DFT results

Calculations on the reaction HCOOH* → HCOO* + H* on Ru(0001) precovered with 2.0 CH2CHCHCH2 per nm² (1.02 nm² cell) with optB88-vdW//rev-vdW-DF2 (remark: not checked against measurements) yield a reaction energy E_rxn, non-interacting separate adsorbates of -0.98 eV.
Calculations on the etch step (*N)3SiF + CF4(g) → (*N)2SiF2 + *N(CF3) (CF4 breaking the Si-N back bond) on amorphous Si3N4 with 4.3 × 10¹⁴ F/cm² and 4.3 × 10¹⁴ NH/cm² (fourfold-coordinated Si, initially 1.58 Å from F and 1.73/1.77/1.80 Å from its N neighbors, 1.73 Å bond dissociates, 1.16 nm² simulation cell) with r2SCAN+rVV10 (remark: not checked against measurements; its edge-sharing tetrahedra may be unusually reactive; one patch of a glass that a learned potential made; one site of one small amorphous model; the surface is metastable, as it has a lower form) yield an E(product) − E(separated reactants) of 0.54 eV.
With r2SCAN+rVV10//rev-vdW-DF2, we obtain for the reaction Rh(hfac)(CO)2* + O* → Rh(hfac)(CO)* + CO2* on Rh(100) (hfac: hexafluoroacetylacetonate) (remark: this method puts whole depositions too far uphill) a reaction energy E_rxn, non-interacting separate adsorbates of 0.61 eV.
With RPBE//rev-vdW-DF2, we obtain for the surface reaction Ta(CH3O)4(NH3)* → Ta(CH3O)3(NH3)* + CH3O* on the N termination of ε-phase TaN(10-11) (remark: this method puts whole depositions too far uphill) a reaction energy E_rxn, non-interacting separate adsorbates of -0.23 eV.
With rev-vdW-DF2 on r2SCAN+rVV10 geometries, we obtain for the reaction Si-O + HBr → Si-Br + H-O of one molecule with one Si-O bond in amorphous-phase MgSiO3 (lowest of all such bonds tested) (remark: the same calculation in r2SCAN+rVV10 missed its lab check on reaction energies; a learned potential made the glass; the search is unsure in glasses with a metal; the attacked bond doesn't fully break) an energy of reaction from the separated gas molecule and glass, negative when energetically favored of 0.65 eV.
Calculations on the O-transfer step from adsorbed CCHCHCHCO to the Pt(111) surface, CCHCHCHCO* → CCHCHCHC* + O* with RPBE//rev-vdW-DF2 (remark: not checked against measurements) yield a reaction energy E_rxn, non-interacting separate adsorbates of 0.70 eV.
Calculations on the reaction Ga-O + HBr → Ga-Br + H-O of one molecule with one Ga-O bond in amorphous-phase InGaZnO4 (at one typical 1.84 Å bond of the attacked GaO4 unit, leaving O shared by 2 Ga and 1 Zn, its other bonds at 115° and 122° to this one) with r2SCAN+rVV10 (remark: this method missed its lab check on reaction energies; a learned potential made the glass; other bonds change too; the search is unsure in glasses with a metal; the molecule splits at another bond first; the attacked bond doesn't fully break) yield an energy of reaction from the separated gas molecule and glass, negative when energetically favored of 1.67 eV.
Calculations on the reaction H2* → 2 H* on Al-terminated RuAl(100) precovered with 5.6 Cl per nm² (1.07 nm² cell) with rev-vdW-DF2 (remark: not checked against measurements; the search may have missed a lower arrangement of the layer) yield a reaction energy E_rxn, non-interacting separate adsorbates of -0.49 eV.
Calculations on the reaction AlClF2* → AlClF* + F* on Al-terminated Ni2Al3(10-11) with rev-vdW-DF2 (remark: this method puts whole depositions too far uphill) yield a reaction energy E_rxn, non-interacting separate adsorbates of 0.34 eV.
With optB88-vdW//rev-vdW-DF2, we obtain for SiH2I2* → SiHI2* + H* on Ni/Si-terminated NiSi(111) with 8.6 preadsorbed CO per nm² (cell cross-section 1.16 nm^2) (remark: not checked against measurements; the surface itself rearranges; it may split as it lands; the layer rearranges into a higher form than its reference, and a lower one may exist) a reaction energy E_rxn, non-interacting separate adsorbates of 0.40 eV.
With RPBE//r2SCAN+rVV10, we obtain for the reaction SbH3(g) → SbH2* + H* (dissociative adsorption) at two top atoms that face each other across a trough (bare Si and bare Si) on otherwise H-covered Si(110) (1.25 nm² cell) (remark: not checked against measurements) an energy of the product relative to the separated reactants of -2.09 eV.
With rev-vdW-DF2, we obtain for the surface reaction ZrI4* + AlCl2* → AlCl2I* + ZrI3* on an Al-terminated (110) slab of D0_23 ZrAl3 (remark: this method puts whole depositions too far uphill) a reaction energy E_rxn, non-interacting separate adsorbates of 0.19 eV.
With RPBE//r2SCAN+rVV10, we obtain for the reaction InMe3 → InMe2* + Me* (dissociative adsorption) on Ge(100)-p(2×2) with tilted dimers and no adsorbates (periodic surface cell, 1.28 nm²) (remark: not checked against measurements) an energy of the product relative to the separated reactants of -1.25 eV and an energy of reaction from isolated reactants to product, at the best site identified of -1.25 eV.
With RPBE//rev-vdW-DF2, we obtain for the surface reaction CH3OH_ads → CH3O_ads + H_ads on Mo(110) with 3.6 × 10¹⁴ cm⁻² of preadsorbed PF3 (cell cross-section 1.12 nm^2) (remark: not checked against measurements) a reaction energy E_rxn, non-interacting separate adsorbates of -1.23 eV.
Calculations on the reaction Si-CH3 + HBr → Si-Br + CH4 of one molecule with one Si-CH3 bond in p-OSG (SiCOH) with 2 CH3 per 3 Si (cell composition Si27C18O45H54) (single typical site: bond length 1.84 Å, Si under attack with 3 O and 1 C neighbors, departing C with 3 H and 1 Si neighbors and angles to the bond of 110°, 111° and 111°) with rev-vdW-DF2 on r2SCAN+rVV10 geometries (remark: the same calculation in r2SCAN+rVV10 missed its lab check on reaction energies; the glass is a bond-switching model) yield an overall reaction energy from the separated molecule and glass to the reacted glass and gaseous by-product (negative if exothermic) of -0.90 eV.
With r2SCAN+rVV10//rev-vdW-DF2, we obtain for O3* dissociation to O2* + O* on O/Ir(211) with an initial coverage of 9.1 O atoms/nm² (cell cross-section 1.09 nm^2) (remark: not checked against measurements; the layer rearranges into a higher form than its reference, and a lower one may exist; an adsorbed state may be short-lived; it may split as it lands; the layer has a lower arrangement that the search missed; the search may have missed a lower arrangement of the layer) a reaction energy E_rxn, non-interacting separate adsorbates of -2.68 eV.